First-principles data

ordered In0.5Ga0.5P (R-3m), oxygen atom occupying a phosphorus lattice site (O_P), 1 of 14 replaced by SevenNet-l3i5 (machine-learned potential) => energy of substitution -3.09 eV
AlInCO (P3m1) by GGA-PBE => near-Fermi-level density of states (DOS, window half-width ≈ 0.4 eV) 0.164 states/eV per atom
YNbO4 (P21), (100) surface plane, 15.6 Å thick film by GGA-PBE => calculated band gap 2.87 eV [experiment: bulk YNbO4 (C2/c): optical gap = 4.3 eV (luminescence excitation spectrum)]
monoclinic HfO2 (P21/c), neutral Hf interstitial, 24-atom cell, O-rich by GGA-PBE => E_f 16.42 eV
ordered InP0.4As0.6 (R3m), (11-20) surface plane, 6.5 Å thick film by r²SCAN => VBM depth below vacuum 5.25 eV
ordered Mg0.6Zn0.4O (Immm), (010) surface plane, 6.4 Å thick film by HSE06@PBE => VBM depth below vacuum 6.50 eV
ordered GaTe0.5Se0.5 (R3m), two-dimensional (2D) nanosheet, 2-layer slab by PW91 (remark: doubtful) => E_vac − E_CBM 4.61 eV
TiO2(B) (C2/m), (001) surface plane, 12.5 Å thick film by GGA-PBEsol => E_vac − E_CBM 4.43 eV [experiment: TiO2 (rutile, P42/mnm): electron affinity = 4 eV (single crystal, vacuum-reduced n-type, derived using Au work function 4.9 eV, Au Schottky barrier height)]
TiVSi2 (Immm), (100) surface, 6.8 Å film by GGA-PBE => work function φ 4.00 eV
SnGeSeTe (Pm), neutral Te-on-Sn antisite (next to 2 Se and 1 Te), 32-atom cell by r2SCANh => calculated widest gap in the density of states around E_F 0.524 eV, calculated energy gap between occupied and unoccupied states 0.524 eV
CsSnICl2 (P4/mmm) by PET-OMAD-S (machine-learned potential) (remark: doubtful: the cell and its end members may not have kept one structure) => energy relative to the composition-weighted average of CsSnI3 and CsSnCl3 in their Pm-3m forms 12.39 meV/atom
Ge (P-3m1), substitutional aluminum (Al_Ge), 1 of 36 replaced by PET-OMat-S (machine-learned potential) => energy of substitution 0.23 eV